DFT results

formula, space group, case, functional, remark, result
Zn5Cd2S5Se2, R3m, "antimony at the sulfur position (site 4 of 5), sublattice concentration 1/15", rev-vdW-DF2, "doubtful: the moment doesn't fit the electron count, so bands are partly filled on this k-mesh", net spin moment of the cell 0.749 μB; largest spin moment on one atom 0.169 μB
Sn5Cu3Au3Pd, Cm, "neutral vacancy on the tin sublattice (site 1 of 5), 36-atom supercell", PBEsol, doubtful: a label or description may not fit the structure that was computed, density of states within about 0.4 eV of the Fermi level 0.418 states/eV per atom
InMg7, P-6m2, "tin at the magnesium position (site 2 of 3), 1.59% Sn-doped", r2SCAN, -, lattice constant a 6.298 Å; lattice constant c 5.257 Å; mean distance from the doped site to its 12 nearest neighbours 3.193 Å; change in volume per atom 0.253 %
beta-cristobalite-type GeO2, I-42d, "(110) surface, 9.0 Å film", LDA, doubtful: it includes the strain energy of another functional's geometry, surface energy 1.62 J/m2
SnCuNb2, P4/mmm, "neutral vacancy on the tin sublattice, pure-element reservoirs, 32-atom supercell", PBEsol, -, defect formation energy 3.43 eV
Fe3Ga2, -, "(10-11) film, about 8 Å thick, with Mo for the outermost Fe", r2SCAN, -, density of states within about 0.2 eV of the Fermi level 0.492 states/eV per atom; spin polarisation near the Fermi level -46.17 %; largest spin moment on one atom 2.589 μB
MoNb6(100) surface, C2/m, slab thickness = 10.2 Å, r2SCAN+SOC, -, work function 3.94 eV
AgSr5O6(010) surface, C2/m, slab thickness = 15.8 Å, r2SCAN, -, work function 1.93 eV
Pd6La2B, R-3m, "aluminum at the boron position, sublattice concentration 1/4", r2SCAN+D3(BJ), -, density of states within about 0.4 eV of the Fermi level 0.314 states/eV per atom
FeYC, P42/mmc, "lanthanum at the yttrium position, sublattice concentration 1/8", r2SCAN, -, substitution energy 0.77 eV
Mo8W3Nb(010) surface, Cmmm, slab thickness = 9.4 Å, BEEF-vdW, doubtful: it includes the strain energy of another functional's geometry, surface energy 3.50 J/m2
Pt3SrBa3, R-3, -, PBEsol, -, volume 32.4 Å³/atom